Formula	Symmetry	System	Theory	Remark	Result
Ba2Ga4Pd3Sn	C222	neutral interstitial hydrogen atom, supercell of 30 atoms	r2SCAN	-	electronic density of states near the Fermi level (within about 0.4 eV) 0.464 states/eV per atom
NiTeS	-	neutral S vacancy in a sheet, 36-atom cell	GAM	doubtful	WF 4.3 eV
Cs2H6Si	P-3m1	-	PET-MAD-S 1.6 (machine-learned potential)	doubtful: it relaxed to a cell whose proportions differ from the given one's by over 8%; without LO-TO splitting	ω_max(Γ) 1871 cm⁻¹
Cd2Hg2ZnS5	Cm	neutral Cd-on-Hg antisite (site 1 of 2), 50-atom cell, from the pure elements	PBEsol	-	defect formation energy -0.9 eV